Computed values

[LAK on r²SCAN geometries] amorphous Ga2O3, O atom (bonded to 3 Ga; 2.77 Å from the defect) at an O vacancy (charge 0; the missing O was bonded to 3 Ga; nearest metals Ga at 1.5 Å, Ga at 1.6 Å, Ga at 2.1 Å, Ga at 3.2 Å and Ga at 3.4 Å) (remark: such values missed their lab check; a learned potential made the glass): quadrupole coupling C_Q of ¹⁷O = 4.49 MHz
[HSE06 on r²SCAN geometries] amorphous oxide with a metal composition of In:Ga:Zn = 5:1:3, O atom (bonded to 3 In and 1 Zn at 2.04 to 2.26 Å), quenched structure 5, no defects (remark: such values missed their lab check; a learned potential made the glass): quadrupole coupling C_Q of ¹⁷O = 1.73 MHz
[DFT (r2SCAN)] amorphous oxide with a metal composition of In:Ga:Zn = 2:3:1, O atom (bonded to 1 In, 1 Ga and 1 Zn; 3.63 Å from the defect) at an O vacancy with one H 2.5 Å away (charge -1; as H on metal; the missing O was bonded to 2 Ga and 1 Zn; the metals nearest to the vacant site are Ga at 1.4 Å, Zn at 1.6 Å, Ga at 2.9 Å, Ga at 3.4 Å and Zn at 3.4 Å) (remark: such values missed their lab check; a learned potential made the glass; metals trap two of the electrons, and in HSE06 such forms are almost never as stable as charge +1): quadrupole coupling C_Q of ¹⁷O = 5.96 MHz, field-gradient asymmetry η = 0.33
[HSE06 on r²SCAN geometries] amorphous oxide with a metal composition of In:Ga:Zn = 3:2:1, O atom (bonded to 1 Ga and 2 Zn; 3.73 Å from the defect) at interstitial H (charge +1; as a hydroxyl; nearest metals Ga at 2.5 Å, In at 2.6 Å, Ga at 2.6 Å, In at 2.7 Å and In at 2.8 Å) (remark: such values missed their lab check; a learned potential made the glass): quadrupole coupling C_Q of ¹⁷O = 5.60 MHz
[LAK on r²SCAN geometries] amorphous In-Ga-Zn oxide (In:Ga:Zn = 10:1:1), O atom (bonded to 3 In; 3.35 Å from the defect) at interstitial H (charge -1; as H on metal; nearest metals In at 1.9 Å, In at 2.0 Å, Zn at 2.5 Å, In at 3.0 Å and In at 3.6 Å) (remark: such values missed their lab check; a learned potential made the glass; usually not the lowest form at this charge): quadrupole coupling C_Q of ¹⁷O = 4.59 MHz
[HSE06 on r²SCAN geometries] amorphous GaZnO_x (Ga/Zn = 1/1), O atom (bonded to 1 Ga and 2 Zn; 3.00 Å from the defect) at interstitial H (charge +1; as a hydroxyl; nearest metals Zn at 2.2 Å, Zn at 2.5 Å, Ga at 2.7 Å, Zn at 2.7 Å and Ga at 2.8 Å) (remark: such values missed their lab check; a learned potential made the glass; includes a lasting rearrangement of the glass): quadrupole coupling C_Q of ¹⁷O = 4.94 MHz
[HSE06 on r²SCAN geometries] amorphous InZnO_x (In/Zn = 1/1), O atom (bonded to 2 In and 2 Zn; 2.68 Å from the defect) at interstitial H (charge -1; as H on metal; nearest metals In at 1.9 Å, In at 2.0 Å, In at 2.6 Å, In at 3.2 Å and In at 3.5 Å) (remark: such values missed their lab check; a learned potential made the glass; usually not the lowest form at this charge): quadrupole coupling C_Q of ¹⁷O = 2.92 MHz
[DFT (r2SCAN)] amorphous GaZnO_x (Ga/Zn = 1/5), O atom (bonded to 1 Ga and 2 Zn at 1.81 to 1.93 Å), quenched structure 5, no defects (remark: such values missed their lab check; a learned potential made the glass): quadrupole coupling C_Q of ¹⁷O = 3.96 MHz, field-gradient asymmetry η = 0.42
[HSE06 on r²SCAN geometries] amorphous InZnO_x (In/Zn = 2/1), O atom (bonded to 4 In; to 4 In and 1 Zn without the defect; 3.13 Å from the defect) at interstitial H (charge -1; as H on metal; nearest metals In at 1.8 Å, Zn at 2.2 Å, Zn at 2.5 Å, In at 2.7 Å and In at 3.0 Å) (remark: such values missed their lab check; a learned potential made the glass; usually not the lowest form at this charge; includes a lasting rearrangement of the glass; the sign means little, as η is near 1): quadrupole coupling C_Q of ¹⁷O = 1.85 MHz
[LAK on r²SCAN geometries] amorphous oxide with a metal composition of In:Ga:Zn = 4:1:1, O atom (bonded to 2 In and 2 Zn; 2.87 Å from the defect) at an O vacancy with one H 2.6 Å away (charge -1; as H on metal; the missing O was bonded to 3 In and 1 Zn; the metals nearest to the vacant site are Ga at 1.7 Å, In at 1.7 Å, In at 2.5 Å, In at 2.9 Å and Zn at 3.2 Å) (remark: such values missed their lab check; a learned potential made the glass; metals trap two of the electrons, and in HSE06 such forms are almost never as stable as charge +1): quadrupole coupling C_Q of ¹⁷O = 2.26 MHz
[HSE06 on r²SCAN geometries] amorphous InGaO_x (In/Ga = 1/2), O atom (bonded to 1 In and 2 Ga at 1.86 to 2.08 Å), quenched structure 5, no defects (remark: such values missed their lab check; a learned potential made the glass): quadrupole coupling C_Q of ¹⁷O = 3.81 MHz
[DFT (r2SCAN)] amorphous InZnO_x (In/Zn = 5/1), O atom (bonded to 1 In and 3 Zn at 1.97 to 2.09 Å), quenched structure 3, no defects (remark: such values missed their lab check; a learned potential made the glass; the sign means little, as η is near 1): quadrupole coupling C_Q of ¹⁷O = -2.73 MHz, field-gradient asymmetry η = 0.98
[DFT (r2SCAN)] amorphous GaZnO_x (Ga/Zn = 1/2), O atom (bonded to 1 Ga and 3 Zn at 1.84 to 2.09 Å) (the lower in coupling of 2 such), quenched structure 5, no defects (remark: such values missed their lab check; a learned potential made the glass): quadrupole coupling C_Q of ¹⁷O = -2.82 MHz, field-gradient asymmetry η = 0.29
[LAK on r²SCAN geometries] non-crystalline In₂O₃, O atom (bonded to 3 In; 2.73 Å from the defect) at interstitial H (charge -1; as a hydroxyl; nearest metals In at 2.4 Å, In at 2.5 Å, In at 2.7 Å, In at 2.9 Å and In at 2.9 Å) (remark: such values missed their lab check; a learned potential made the glass; it may ionize in a larger cell; metals trap two of the electrons, and in HSE06 such forms are almost never as stable as charge +1; includes a lasting rearrangement of the glass): quadrupole coupling C_Q of ¹⁷O = 3.95 MHz
[HSE06 on r²SCAN geometries] amorphous oxide with a metal composition of In:Ga:Zn = 1:3:6, O atom (bonded to 1 In and 3 Zn; 2.82 Å from the defect) at an O vacancy holding two H (charge 0; as two H on metals; the missing O was bonded to 4 Zn; nearest metals Zn at 1.8 Å, Zn at 2.1 Å, Zn at 2.4 Å, Zn at 2.8 Å and Ga at 3.4 Å) (remark: such values missed their lab check; a learned potential made the glass; the sign means little, as η is near 1): quadrupole coupling C_Q of ¹⁷O = -1.39 MHz
[DFT (r2SCAN)] amorphous oxide with a metal composition of In:Ga:Zn = 2:1:3, O atom (bonded to 1 In, 1 Ga and 2 Zn at 1.98 to 2.18 Å), quenched structure 6, no defects (remark: such values missed their lab check; a learned potential made the glass): quadrupole coupling C_Q of ¹⁷O = 4.37 MHz, field-gradient asymmetry η = 0.43
[DFT (r2SCAN)] amorphous InGaO_x (In/Ga = 2/1), O atom (bonded to 4 In and 1 Ga at 1.95 to 2.56 Å), quenched structure 8, no defects (remark: such values missed their lab check; a learned potential made the glass): quadrupole coupling C_Q of ¹⁷O = 1.73 MHz, field-gradient asymmetry η = 0.88
[DFT (r2SCAN)] amorphous InGaO_x (In/Ga = 1/5), O atom (bonded to 1 In and 2 Ga; 3.71 Å from the defect) at interstitial H (charge +1; as a hydroxyl; nearest metals Ga at 2.4 Å, Ga at 2.5 Å, Ga at 2.6 Å, In at 2.8 Å and Ga at 2.8 Å) (remark: such values missed their lab check; a learned potential made the glass): quadrupole coupling C_Q of ¹⁷O = 4.55 MHz, field-gradient asymmetry η = 0.47
[DFT (r2SCAN)] amorphous oxide with a metal composition of In:Ga:Zn = 5:1:6, O atom (bonded to 2 In and 2 Zn; 3.62 Å from the defect) at an O vacancy (charge +2; the missing O was bonded to 2 In and 2 Zn; nearest metals Zn at 2.1 Å, In at 2.2 Å, In at 2.6 Å, Zn at 2.8 Å and Zn at 3.1 Å) (remark: such values missed their lab check; a learned potential made the glass): quadrupole coupling C_Q of ¹⁷O = 2.01 MHz, field-gradient asymmetry η = 0.55
[LAK on r²SCAN geometries] amorphous oxide with a metal composition of In:Ga:Zn = 1:4:1, O atom (bonded to 3 Ga; 1.70 Å from the defect) at an O vacancy holding two H (charge +2; as one H on metal and a hydroxyl; the missing O was bonded to 3 Ga; nearest metals Ga at 1.5 Å, Zn at 2.9 Å, Ga at 3.0 Å, Ga at 3.0 Å and Ga at 3.0 Å) (remark: such values missed their lab check; a learned potential made the glass; includes a lasting rearrangement of the glass; the sign means little, as η is near 1): quadrupole coupling C_Q of ¹⁷O = -3.92 MHz
[LAK on r²SCAN geometries] amorphous oxide with a metal composition of In:Ga:Zn = 2:1:1, O atom (bonded to 2 In and 1 Ga; to 3 In and 1 Ga without the defect; 3.10 Å from the defect) at interstitial H (charge -1; as H on metal; nearest metals In at 1.8 Å, In at 2.1 Å, In at 2.8 Å, Ga at 3.1 Å and In at 3.2 Å) (remark: such values missed their lab check; a learned potential made the glass; usually not the lowest form at this charge): quadrupole coupling C_Q of ¹⁷O = -4.08 MHz
[LAK on r²SCAN geometries] amorphous oxide with a metal composition of In:Ga:Zn = 1:3:2, O atom (neighbours Ga at 1.84 Å (which has 4 O), Ga at 1.88 Å (4 O), Ga at 1.98 Å (5 O), In at 2.53 Å (6 O); 2.4 Å from the defect) at an O vacancy (charge +2; the missing O was bonded to 1 In, 2 Ga and 1 Zn; nearest metals In at 2.1 Å, Zn at 2.3 Å, Ga at 2.4 Å, Ga at 2.4 Å and In at 2.8 Å) (remark: such values missed their lab check; a learned potential made the glass): quadrupole coupling C_Q of ¹⁷O = 3.64 MHz, field-gradient asymmetry η = 0.31
[LAK on r²SCAN geometries] InGaZnO₄ quenched into the amorphous state at 3 K ps⁻¹, O atom (bonded to 1 In, 1 Ga and 1 Zn; 2.47 Å from the defect) at interstitial H (charge -1; as H on metal; nearest metals Zn at 1.6 Å, Ga at 1.7 Å, Zn at 3.0 Å, Ga at 3.2 Å and In at 3.3 Å) (remark: such values missed their lab check; a learned potential made the glass; usually not the lowest form at this charge): quadrupole coupling C_Q of ¹⁷O = 2.83 MHz
[DFT (r2SCAN)] amorphous InGaO_x (In/Ga = 1/1), O atom (bonded to 2 In and 2 Ga; 3.83 Å from the defect) at an O vacancy (charge 0; the missing O was bonded to 2 In and 2 Ga; nearest metals In at 2.0 Å, Ga at 2.0 Å, Ga at 2.4 Å, In at 2.9 Å and In at 3.4 Å) (remark: such values missed their lab check; a learned potential made the glass): quadrupole coupling C_Q of ¹⁷O = -3.31 MHz, field-gradient asymmetry η = 0.35